Calculated properties

| formula | space group | case | functional | remark | result |
|---|---|---|---|---|---|
| Cr₃N₂ | - | (0001) film, roughly 7 Å in thickness, outermost N sites occupied by P | HSE03 | - | work function Φ 5.5 eV |
| Hf₃TaMn₄ | P4/mmm | Bi at the Ta position (Bi_Ta), substituted fraction x = 1/4 | PBEsol | doubtful: two programs disagree under PBEsol | substitution energy 2.1 eV |
| MgPbSn₂Te₄ | P2/m | Sb at the Pb position (Sb_Pb), substituted fraction x = 1/4 | PBEsol | doubtful | total spin moment per cell 0.112 Bohr magnetons; largest single-site spin moment (m_max) 0.032 Bohr magnetons |
| OsAl2 | I4/mmm | (001) surface, 16.6 Å film | WC | - | work function Φ 3.3 eV |
| Pt₈Al₂Si | P-1 | Cu at the Pt position (Cu_Pt) (10-fold site), substituted fraction x = 1/24 | r2SCAN | - | substitution energy 0.3 eV |
| CuInGa₃(100) surface | P2₁/m | film thickness 11.9 Å | PBEsol | - | specific surface energy 0.7 J/m² |
| Hf₂Mo₃Ge₄ | P2₁/c | - | r2SCAN | - | volume per atom 16 Å^3/atom |
| TiV₂MoN₄ | P3m1 | W at the Mo position (W_Mo), substituted fraction x = 1/4 | PBEsol | - | substitution energy 0.1 eV |